Computed values

Crystal	Space group	Case	Functional	Result
PbHgSTe	I-4m2	-	r2SCAN	formation energy -0.24 eV per atom
CrSn2	P6222, no. 180	ε_biax = +1.5% in the (0001) plane, all other strains zero	v2-sregTM	density of states within about 0.2 eV of the Fermi level 0.648 states/eV per atom; spin polarisation near the Fermi level 2.38 %; largest spin moment on one atom 3.012 μB
La2Zn3Hg5	C2, no. 5	-	MACE-MPA-0 (machine-learned potential)	lowest optical phonon at the zone centre (negative if imaginary) -26.95 cm⁻¹
SbNiCl6	R-3	at 3 GPa	LDA	net magnetic moment 0.12 μB per atom